DFT results

r²SCAN run on Bi1 O4 Pb2 Rb1 [C2] finished: Bi quadrupolar coupling constant CQ (absolute value) = 744 MHz, position of the highest-frequency peak in the bismuth NQR spectrum = 121 MHz
r2SCAN+rVV10 run on Au1 Br2 I2 Rb1 [P2₁/c] finished: I quadrupolar coupling constant CQ (absolute value) = 1380 MHz, position of the highest-frequency peak in the iodine NQR spectrum = 413 MHz, zz component of the Br electric-field-gradient tensor in its principal axis system = 57.0 ×10²¹ V/m², EFG asymmetry parameter η at the Br site = 0.11, Br quadrupolar coupling constant CQ (absolute value) = 426 MHz, position of the highest-frequency peak in the bromine NQR spectrum = 213 MHz
r2SCAN+rVV10 run on As1 Bi1 Te4 Tl2 [P2/m] finished: As quadrupolar coupling constant CQ (absolute value) = 14.4 MHz, position of the highest-frequency peak in the arsenic NQR spectrum = 8.02 MHz
r²SCAN run on Cu1 Se4 Ti1 Zr1 [Imma] finished: Zr quadrupolar coupling constant CQ (absolute value) = 8.36 MHz, position of the highest-frequency peak in the zirconium NQR spectrum = 2.46 MHz, zz component of the Ti electric-field-gradient tensor in its principal axis system = 1.81 ×10²¹ V/m², EFG asymmetry parameter η at the Ti site = 0.72, Ti quadrupolar coupling constant CQ (absolute value) = 10.8 MHz, position of the highest-frequency peak in the titanium NQR spectrum = 2.19 MHz
r²SCAN run on I1 K3 O6 Rb2 [C2/m] finished: I quadrupolar coupling constant CQ (absolute value) = 25.8 MHz, position of the highest-frequency peak in the iodine NQR spectrum = 7.68 MHz
r²SCAN run on HfZrZn2 [P4/mmm] finished: Zr quadrupolar coupling constant CQ (absolute value) = 3.31 MHz, position of the highest-frequency peak in the zirconium NQR spectrum = 0.994 MHz, zz component of the Zn electric-field-gradient tensor in its principal axis system = 0.01 ×10²¹ V/m²
r²SCAN run on Ag3 Sb3 Sc1 Se8 [R3̄m] finished: Sb quadrupolar coupling constant CQ (absolute value) = 36.7 MHz, position of the highest-frequency peak in the antimony NQR spectrum = 10.9 MHz
r2SCAN+U run on Al1 O12 Pu3 Rb2 [C2/m] finished: Al quadrupolar coupling constant CQ (absolute value) = 4.74 MHz, position of the highest-frequency peak in the aluminum NQR spectrum = 1.42 MHz
r²SCAN run on Ca3 O6 Rh1 Sc1 [R3̄c] finished: Sc quadrupolar coupling constant CQ (absolute value) = 28.1 MHz, position of the highest-frequency peak in the scandium NQR spectrum = 6.02 MHz, zz component of the Rh electric-field-gradient tensor in its principal axis system = 3.28 ×10²¹ V/m², EFG asymmetry parameter η at the Rh site = 0.00, zz component of the O electric-field-gradient tensor in its principal axis system = 7.08 ×10²¹ V/m², EFG asymmetry parameter η at the O site = 0.18
r²SCAN run on Al1 Si2 Zr2 [C2/c] finished: Al quadrupolar coupling constant CQ (absolute value) = 2.45 MHz, position of the highest-frequency peak in the aluminum NQR spectrum = 0.733 MHz, zz component of the Si electric-field-gradient tensor in its principal axis system = 3.00 ×10²¹ V/m², EFG asymmetry parameter η at the Si site = 0.80
r2SCAN+rVV10 run on KGaI2 [Cm] finished: Ga quadrupolar coupling constant CQ (absolute value) = 6.75 MHz, position of the highest-frequency peak in the gallium NQR spectrum = 3.71 MHz
r²SCAN run on Co1 Ga4 Th1 [Cmcm] finished: Co quadrupolar coupling constant CQ (absolute value) = 25.0 MHz, position of the highest-frequency peak in the cobalt NQR spectrum = 5.34 MHz
r²SCAN run on Pd1 Pt3 Si4 Sr2 [P4̄m2] finished: Pd quadrupolar coupling constant CQ (absolute value) = 102 MHz, position of the highest-frequency peak in the palladium NQR spectrum = 30.5 MHz
r²SCAN run on Ca1 Ga1 Sc1 [Pnma] finished: Sc quadrupolar coupling constant CQ (absolute value) = 7.65 MHz, position of the highest-frequency peak in the scandium NQR spectrum = 1.60 MHz, zz component of the Ga electric-field-gradient tensor in its principal axis system = -1.84 ×10²¹ V/m², EFG asymmetry parameter η at the Ga site = 0.26, Ga quadrupolar coupling constant CQ (absolute value) = 7.61 MHz, position of the highest-frequency peak in the gallium NQR spectrum = 3.85 MHz
r²SCAN run on Ba6 O12 Ru2 Zn1 [C2/m] finished: Ru quadrupolar coupling constant CQ (absolute value) = 36.5 MHz, position of the highest-frequency peak in the ruthenium NQR spectrum = 10.8 MHz
r2SCAN+rVV10 run on Br1 I1 S2 Zr1 [P1̄] finished: I quadrupolar coupling constant CQ (absolute value) = 456 MHz, position of the highest-frequency peak in the iodine NQR spectrum = 129 MHz, zz component of the Br electric-field-gradient tensor in its principal axis system = -15.0 ×10²¹ V/m², EFG asymmetry parameter η at the Br site = 0.95, Br quadrupolar coupling constant CQ (absolute value) = 112 MHz, position of the highest-frequency peak in the bromine NQR spectrum = 63.7 MHz
r²SCAN run on B4 Mo2 V1 [Immm] finished: Mo quadrupolar coupling constant CQ (absolute value) = 1.58 MHz, position of the highest-frequency peak in the molybdenum NQR spectrum = 0.474 MHz
r²SCAN run on Co1 Nb1 Rb1 Se3 [P2₁/m] finished: Co quadrupolar coupling constant CQ (absolute value) = 49.3 MHz, position of the highest-frequency peak in the cobalt NQR spectrum = 9.72 MHz, zz component of the Nb electric-field-gradient tensor in its principal axis system = -6.67 ×10²¹ V/m², EFG asymmetry parameter η at the Nb site = 0.24, Nb quadrupolar coupling constant CQ (absolute value) = 51.6 MHz, position of the highest-frequency peak in the niobium NQR spectrum = 8.56 MHz
r²SCAN run on Mg3 Pd4 Sc1 [P4/mmm] finished: Pd quadrupolar coupling constant CQ (absolute value) = 66.0 MHz, position of the highest-frequency peak in the palladium NQR spectrum = 18.1 MHz
r²SCAN run on Sr(BF4)2 [C2/m] finished: B quadrupolar coupling constant CQ (absolute value) = 0.081 MHz, position of the highest-frequency peak in the boron NQR spectrum = 0.041 MHz
r²SCAN run on Mg2 Sr1 Zn4 [I4/mmm] finished: Mg quadrupolar coupling constant CQ (absolute value) = 0.565 MHz, position of the highest-frequency peak in the magnesium NQR spectrum = 0.170 MHz, zz component of the Zn electric-field-gradient tensor in its principal axis system = -2.23 ×10²¹ V/m², EFG asymmetry parameter η at the Zn site = 0.34, Zn quadrupolar coupling constant CQ (absolute value) = 6.57 MHz, position of the highest-frequency peak in the zinc NQR spectrum = 1.93 MHz
r²SCAN run on Cu1 Ni2 Zn5 [I4/mmm] finished: Cu quadrupolar coupling constant CQ (absolute value) = 16.6 MHz, position of the highest-frequency peak in the copper NQR spectrum = 8.28 MHz
r²SCAN run on N4 Sc4 Zr1 [I4/m] finished: Zr quadrupolar coupling constant CQ (absolute value) = 81.5 MHz, position of the highest-frequency peak in the zirconium NQR spectrum = 24.4 MHz, zz component of the N electric-field-gradient tensor in its principal axis system = -0.67 ×10²¹ V/m², EFG asymmetry parameter η at the N site = 0.11, N quadrupolar coupling constant CQ (absolute value) = 0.329 MHz, position of the highest-frequency peak in the nitrogen NQR spectrum = 0.256 MHz
r²SCAN run on Au2 Ni1 Pd1 [P4/mmm] finished: Pd quadrupolar coupling constant CQ (absolute value) = 5.64 MHz, position of the highest-frequency peak in the palladium NQR spectrum = 1.66 MHz